When the reaction HfCp(NMe2)3 → C11H22HfN3* + H* (by C-H scission; HfCp(NMe2)3 = (cyclopentadienyl)tris(dimethylamido)hafnium) at a full inhibitor layer of trichloro(propyl)silane (bound by Si(nPr)Cl3 → SiC3H7Cl* + 2 Cl*; 1.3 per nm²) on Ru(0001) (clean surface) (1.57 nm² supercell) is calculated with r2SCAN+rVV10 (remark: the inhibitors move aside, over an unknown barrier), the interatomic distance between the reacting carbon and hydrogen atoms at the transition state is 1.55 Å, the interatomic distance between the reacting hydrogen and ruthenium atoms at the transition state is 1.66 Å and the interatomic distance between the reacting carbon and ruthenium atoms at the transition state is 2.07 Å.
When the reaction Mo(PhEt)2 → C16H19Mo* + H* (by C-H scission; Mo(PhEt)2 = bis(ethylbenzene)molybdenum) at a full inhibitor layer of 3-hexyne (bound by hexyne → C6H9* + ½ H2; 3.4 per nm²), less one molecule per cell, on W(110) (clean surface) (1.48 nm² supercell) is calculated with r2SCAN+rVV10, the interatomic distance between the reacting carbon and hydrogen atoms at the transition state is 1.50 Å, the interatomic distance between the reacting hydrogen and tungsten atoms at the transition state is 1.95 Å and the interatomic distance between the reacting carbon and tungsten atoms at the transition state is 2.52 Å.